First-principles data

We ran ωB97M-V//ωB97X-D3(BJ) on the gas-phase dissociative electron attachment e⁻ + Nb(vinyl)F4 → Nb(vinyl)F3⁻ + F (remark: not checked against measurements; a ground state's spin is unsure) and found that its thermodynamic energy threshold E<sub>thr</sub> at 0 K is 4.06 eV.

We ran PBEsol on monoclinic (P21/c) HfO2 with Ti on 6.25% of the cation sites (clamped to the polar phase's (001) plane at -2% biaxial strain, in its own lowest orientation, one quasi-random Hf30Ti2O64 cell) (remark: not checked against measurements) and found that its mean static relative permittivity at constant strain is 18.5, its zero-frequency out-of-plane permittivity, strain-clamped, with the long axis along the film normal and an in-plane twofold axis is 15.5, its mean electronic dielectric constant is 5.14, its smallest principal component of the clamped static dielectric tensor is 15.1, its intermediate principal value of the clamped static dielectric tensor is 19.6 and its greatest principal value of the static relative permittivity tensor at zero strain change is 20.8.

When the aqueous exchange reaction with reactants H<sub>3</sub>PO<sub>4</sub> + Ti(OH)<sub>2</sub>(OOH)(NHTi(OH)<sub>3</sub>) and products Ti(OH)<sub>2</sub>(OOH)(OP(O)(OH)<sub>2</sub>) + Ti(OH)<sub>3</sub>(NH<sub>2</sub>) (undissociated molecules at 1 mol/L in pure water, no explicit solvent) is calculated with PBE0-D3(BJ)/SMD//B3LYP-D4 (remark: checked against only a few measurements), the ΔG<sub>rxn</sub> at 25 °C is -68.4 kJ/mol.

When an In atom (bonded to 6 O at 2.09 to 2.31 Å) in amorphous In2O3 (defect-free, quenched sample 3) is calculated with r²SCAN with semicore states (remark: such values missed their lab check, which had only other elements; a learned potential made the glass), the C_Q(¹¹⁵In) is 155 MHz.

We ran r²SCAN+rVV10 on rev-vdW-DF2 geometries on an ordered monolayer of the carboxylic acid C9H18O2 (R-COOH → RCOO* + ½ H2, R = octyl) on clean W(110) single-crystal surface (4.04 molecules per nm², 2 per cell) (remark: this kind of calculation missed its lab check; such changes were mostly too negative; a carboxylate has bent over, and binds through its carbon too) and found that its work function shift ΔΦ on coating is -1.68 eV.

We ran r2SCAN on a free-standing 0.46 nm thick (112) film of Al3Ti (space group I4/mmm) (D022 structure, 2 atomic layers, 300 K, current along [11-1]) (remark: not checked against measurements; magnetic here, unlike the bulk, perhaps spuriously; functionals differ widely on its moments) and found that its width-normalized ballistic conductance at ΔE<sub>F</sub> = -0.2 eV is 1.58 G₀/nm, its width-normalized ballistic conductance at ΔE<sub>F</sub> = -0.1 eV is 1.83 G₀/nm, its width-normalized ballistic conductance at ΔE<sub>F</sub> = +0.1 eV is 2.57 G₀/nm and its width-normalized ballistic conductance at ΔE<sub>F</sub> = +0.2 eV is 2.78 G₀/nm.

When tetrakis(ethylmethylamido)hafnium adsorbed on native oxide of tungsten, modeled as amorphous WO<sub>3</sub> with 4.1 OH per nm² (1.46 nm² cell) is calculated with r²SCAN+rVV10 (remark: not checked against measurements; one patch of a glass that a learned potential made), the energy of molecular adsorption, with negative values meaning bound is -1.91 eV.

We ran HSE06 on Ru on Ga's site in wurtzite GaN (space group P63mc) (in its lowest form at each charge) (remark: the spin is unsure; not checked against measurements) and found that its hydrostatic strain-induced shift in formation energy for charge state q = -1 at ΔV/V = -1.5%, with E<sub>F</sub> at the valence band maximum is 135 meV, its hydrostatic strain-induced shift in formation energy for charge state q = -1 at ΔV/V = +1.5%, with E<sub>F</sub> at the valence band maximum is -132 meV, its formation energy at -2% (001) biaxial strain relative to the unstrained crystal, charge state -1, Fermi level at the valence band maximum is 161 meV, its formation energy at +2% (001) biaxial strain relative to the unstrained crystal, charge state -1, Fermi level at the valence band maximum is -355 meV, its ΔE<sub>form</sub> (-1% strain, uniaxial stress ∥ [100], q = -1, E<sub>F</sub> at VBM, most stable orientation) is -18 meV and its ΔE<sub>form</sub> (+1% strain, uniaxial stress ∥ [100], q = -1, E<sub>F</sub> at VBM, most stable orientation) is -79 meV.

We ran transition-state theory on optB88-vdW//r²SCAN+rVV10 on the reaction OH* + BuNH2 → C4H10N* + H2O (BuNH2 = butylamine) on a-HfO<sub>2</sub> (6.7 OH/nm²) (1.19 nm² cell, gas at 10 Pa) (remark: r2SCAN+rVV10 missed its lab check on sticking probabilities; one patch of a glass that a learned potential made) and found that its log10 of the site-normalised net rate (s⁻¹) at 150 °C, parallel reactions not considered is -4.8, its log10 of the site-normalised net rate (s⁻¹) at 250 °C, parallel reactions not considered is -1.1, its log10 of the site-normalised net rate (s⁻¹) at 350 °C, parallel reactions not considered is -0.4 and its log10 of the site-normalised net rate (s⁻¹) at 450 °C, parallel reactions not considered is 0.0.

When Hg on Sn's site in rutile SnO2 (space group P42/mnm) (charge -2, atom: O with 2 Sn at 1.97 to 1.98 Å and 1 Hg at 2.29 Å, 2.3 Å from the defect) is calculated with HSE06 ΔSCF on r²SCAN geometries (remark: such values missed their lab check), the binding-energy shift of the O 1s photoemission peak from its position in the defect-free material is -1.66 eV.

We ran transition-state theory on rev-vdW-DF2//r²SCAN+rVV10 on the reaction [C4H10O3P]* + Ru(tmm)(CO)3 → [C4H10O3P]Ru(tmm)(CO)2* + CO (Ru(tmm)(CO)3 = tricarbonyl(trimethylenemethane)ruthenium) at a full inhibitor layer of butylphosphonic acid (bound by BuPO3H2 → PC4H10O3* + ½ H2; 5.6 per nm²), less one molecule per cell, on clean TiN(100) (1.78 nm² cell, gas at 10 Pa) (remark: not checked against measurements; from a constrained structure, not a true saddle; the final products' energy is unknown; with estimated vibrations) and found that its log10 of the site-normalised net rate (s⁻¹) at 150 °C, parallel reactions not considered is -48.4, its log10 of the site-normalised net rate (s⁻¹) at 250 °C, parallel reactions not considered is -39.6 and its log10 of the site-normalised net rate (s⁻¹) at 350 °C, parallel reactions not considered is -33.6.

We ran PBE0-D3(BJ)//ωB97X-D3(BJ) on the gas-phase dissociative ionization e⁻ + RhHCl → RhCl + H⁺ + 2 e⁻ (remark: not checked against measurements) and found that its thermodynamic energy threshold E<sub>thr</sub> at 0 K is 16.09 eV.

When a C atom (in a molecule with no bond to the surface; bonded to 3 H and C) of intact adsorbed butanal on (101)-oriented α-cristobalite SiO<sub>2</sub> with a single-silanol surface concentration of 4.9 × 10¹⁴ cm⁻² (coverage 0.61 per nm²) is calculated with HSE06 ΔSCF on r²SCAN+rVV10 geometries (remark: not checked against measurements; at best metastable, as a reacted form is lower), the core-level C 1s binding-energy shift (relative to C bonded to 3 H and C in gaseous butanal) is -0.35 eV.

When iron in an interstitial position in w-aluminum nitride (neutral, 2 unpaired electrons, 1e20 defects/cm³, averaged over directions) is calculated with HSE06 (partly with r²SCAN force constants) + T-matrix and Boltzmann transport (remark: the same calculation in r2SCAN missed its lab check; leaves out scattering by the defect's spin or reorientation), the drop in κ<sub>lat</sub> at T = 300 K is 58 % and the defect-induced thermal resistivity at 300 K is 4.1 m K/kW.

We ran PBEsol ΔSCF on HSE06 geometries on a Hf atom (bonded to 6 O at 2.03 to 2.25 Å and 1 H at 2.04 Å; bonded to the added H; 1.0 Å into the monoclinic HfO2 from the interface) at an O vacancy with added 2 H (charge 0; 0.3 Å into the amorphous SiO2 from the interface) in a stack of monoclinic HfO2(001) on amorphous SiO2 (remark: atoms' shifts narrowly missed their lab check; one small model of the interface; atoms move off their sites; the frozen core made Hf's shifts 21% too large in test molecules) and found that its E<sub>B</sub>(Hf 4f) − mean E<sub>B</sub>(Hf 4f, interior of defect-free monoclinic HfO<sub>2</sub>) is 0.14 eV, its Hf 4f binding-energy shift excluding final-state screening, referenced to the average inside monoclinic HfO<sub>2</sub> without the defect is 0.07 eV and its final-state relaxation contribution to the Hf 4f BE shift relative to the average for atoms inside pristine monoclinic HfO<sub>2</sub> is 0.07 eV.

When an In atom (with a share of the trapped electrons; neighbours O at 2.15, 2.18, 2.31 and 2.35 Å; nearest metal Zn at 2.64 Å; 2.8 Å from the defect) at interstitial H (charge -1; as a hydroxyl; nearest metals Ga at 2.5 Å, In at 2.8 Å, Zn at 3.1 Å, Ga at 3.2 Å and Zn at 5.4 Å) in a-InGaZnO<sub>4</sub> at a low density of 5.24 g/cm³ is calculated with HSE06 ΔSCF on r²SCAN geometries (remark: not checked against measurements; a learned potential made the glass; it may ionize in a larger cell; metals trap two of the electrons, and in HSE06 such forms are almost never as stable as charge +1; includes a lasting rearrangement of the glass; without the cell's charged background, about 0.2 eV higher per unit of positive charge), the In 3d XPS binding energy shift vs. the mean over In atoms in the defect-free film is -0.49 eV.

We ran PBE0-D3(BJ)//ωB97X-D3(BJ) on the reaction NiPr<sub>2</sub>(g) + e⁻ → CH<sub>3</sub>CHNCH(CH<sub>3</sub>)<sub>2</sub>⁺(g) + CH<sub>3</sub>(g) + 2e⁻ (parent molecule: diisopropylaminyl radical) (remark: not checked against measurements) and found that its thermodynamic energy threshold E<sub>thr</sub> at 0 K is 9.16 eV.

When CF4 adsorbed on bare Mo(110) (coverage 0.89 per nm², intact) is calculated with rev-vdW-DF2 (remark: the same calculation in r2SCAN+rVV10 missed its lab check), the electronic adsorption energy ΔE<sub>ads</sub>, exothermic negative is -0.14 eV.

We ran LAK + Boltzmann transport with a constant mean free path on As<sub>2</sub>NaSn<sub>2</sub> (space group R-3m) (r2SCAN structure) (remark: not checked against measurements; without dispersion, so weakly bound layers or chains may lie too far apart) and found that its transverse orbital magnetoresistance ratio averaged over three axes for field times mean free path of 100 T nm is 0.90 %, its transverse orbital magnetoresistance ratio averaged over three axes for field times mean free path of 1000 T nm is 39 %, its orbital LMR at B × MFP = 100 T nm (mean of three axes) is 0.48 % and its orbital LMR at B × MFP = 1000 T nm (mean of three axes) is 18 %.

We ran ωB97M-V/SMD//B3LYP-D4 with no outer waters on aqueous [CrO(O2)2(H2O)] (roughly pentagonal pyramidal, singlet, ligand bound by 4 O; ligand, in any protonation state: peroxide) and found that its Cr IAO atomic charge is 1.39 e, its avg. IAO charge on a bound O<sub>2</sub> ligand is -0.65 e, its IAO charge on the water ligand is 0.23 e, its IAO atomic charge of the oxido ligand is -0.33 e and its highest IAO charge on any H atom is 0.455 e.

We ran ωB97M-V//ωB97X-D3(BJ) on cleavage of the free B(CF<sub>3</sub>) cation into B⁺ and a neutral CF<sub>3</sub> fragment (remark: not checked against measurements) and found that its E<sub>diss</sub> at 0 K is 1.54 eV.

We ran RPBE//rev-vdW-DF2 on CCHC* dissociation into CHC* and C* on Co(0001) (remark: the barrier may be too low, as DFT didn't follow the whole path) and found that its activation energy (E<sub>a</sub>) relative to the adsorbed reactant state is 1.20 eV.

When solid C12H32N4Si (SMILES CC(C)N[Si](NC(C)C)(NC(C)C)NC(C)C) (molecular crystal, space group C2, 1 formula unit per primitive cell) is calculated with PBE0-D4//rev-vdW-DF2 (remark: the same calculation in rev-vdW-DF2 missed its lab check on differences between like compounds; melting and decomposition are ignored), the base-10 logarithm of the vapor pressure in Pa at 25 °C is -0.3, the base-10 logarithm of the vapor pressure in Pa at 75 °C is 2.4, the base-10 logarithm of the vapor pressure in Pa at 125 °C is 4.4, the base-10 logarithm of the vapor pressure in Pa at 175 °C is 6.0 and the temperature for a sublimation pressure of 1 Torr is 342 K.

We ran ωB97M-V//ωB97X-D3(BJ) on gaseous ZnEt(NMe2) (name: (dimethylamido)(ethyl)zinc) (remark: not checked against measurements; the ion is at best metastable) and found that its adiabatic electron affinity is -0.29 eV and its anion vertical detachment energy is 0.60 eV.

When gaseous SbH2(iBu) is calculated with PBE0-D3(BJ), the Sb-H bond length (central atom to ligand) is 1.711 Å, the Sb-C bond length (central atom to ligand) is 2.173 Å, the IAO partial charge of the central Sb atom is 0.39 e and the net Bader charge on the Sb center is 0.98 e.

We ran r²SCAN+rVV10 on one HF molecule in fluorosilicate glass (SiOF) with 7 atomic percent fluorine (model composition Si<sub>36</sub>F<sub>8</sub>O<sub>68</sub>) (at one cell's lowest site, centred 2.61 Å from the nearest atom of the undisturbed glass, closest contact H to O 1.71 Å, at rest) (remark: the glass is a bond-switching model) and found that its highest harmonic normal-mode frequency of the gas species with the glass network fixed is 3630 cm^-1, its harmonic wavenumber ν̃ of the 2nd highest guest mode in a rigid glass matrix is 730 cm^-1, its 3rd highest harmonic frequency of the guest (host atoms fixed) is 600 cm^-1, its 4th highest harmonic frequency from the guest-only partial Hessian is 190 cm^-1, its 5th highest harmonic frequency from the guest-only partial Hessian is 120 cm^-1 and its 6th highest harmonic frequency from the guest-only partial Hessian is 60 cm^-1.

We ran PBE0-D3(BJ) on the gas-phase reaction Hf(NMe2) → Hf + NMe2 and found that its initial-state Hf-N bond length for the ligand that is lost is 1.968 Å, its sum of Wiberg-Mayer bond orders to the leaving ligand is 1.21, its relaxed stretching force constant of the bond being broken is 371 N/m, its Bader fragment charge of the leaving ligand before dissociation is -0.55 e and its ΔE<sub>elec</sub> for dissociation into unrelaxed fragments is 380 kJ/mol.

When substitutional cadmium in silicon-I (charge -1, spin 1/2, about Cs symmetry, nucleus: Si with 4 Si at 2.35 to 2.36 Å, 6.07 Å from the atom with the most spin, mean of 2 alike) is calculated with HSE06 (remark: sensitive to the k-mesh), the Voronoi atomic spin population ρ is 0.025 electrons, the s-projected spin magnetization within the atom's PAW sphere is 0.001 electrons, the atomic p spin population ρ<sub>p</sub> (PAW sphere) is 0.009 electrons and the d-projected spin magnetization within the atom's PAW sphere is 0.001 electrons.

When P63mc 4H-SiC with 0.781% substitution of C by P (3.8×10²⁰ cm⁻³) (periodic array of neutral dopants, site beside 4 Si (quasi-cubic), at the undoped r2SCAN lattice, site symmetry 3m, no spin-orbit coupling) is calculated with r2SCAN (remark: the same calculation in HSE06 missed its lab check; another form is close in energy, and other methods may prefer it), the computed Δ(E<sub>C</sub> − E<sub>V</sub>) of the pristine host with the same density n of jellium-compensated electrons is -0.003 eV, the optical mass of the pristine host at the same free-electron density with compensating jellium is 0.407 m0 and the unscreened Drude plasma energy with the dopants replaced by jellium at the same free-electron density is 1.13 eV.

We ran PBE0-D3(BJ) on gaseous Rh(iPr-amd)(cod) (cod: 1,5-cyclooctadiene, iPr-amd: N,N'-diisopropylacetamidinato) and found that its μ is 1.29 D, its orbital energy of the HOMO is -5.32 eV, its computed H-L gap is 4.81 eV, its ZPE is 1123.2 kJ/mol, its S°_298 is 625 J/(mol K) and its harmonic frequency of the strongest IR band is 1563 cm^-1.

We ran r2SCAN on helium interstitial at an intrinsic-type stacking fault with (111) fault plane in iridium (Ir) (space group Fm-3m) (remark: not checked against measurements) and found that its segregation energy at the lowest-energy site in the fault (negative = bound) is -0.307 eV.

When a substitutional cobalt impurity at the zirconium site in monoclinic zirconia (space group P2<sub>1</sub>/c) is calculated with HSE06 (remark: this method missed its lab check on levels), the ZPL energy for electron capture by the -1 charge state is 3.19 eV, the lattice reorganization energy λ (e⁻ capture, initial q = -1) is 0.98 eV, the average phonon energy ⟨ħω⟩ for electron trapping at a defect of charge -1 is 74 meV, the lower-bound Huang-Rhys factor for capture of an electron by the defect with charge -1 is 13.3, the classical nonradiative multiphonon (NMP) barrier for electron capture in charge state -1 is 1.24 eV and the luminescence band maximum for radiative capture of an electron by the defect with charge -1 is 2.21 eV.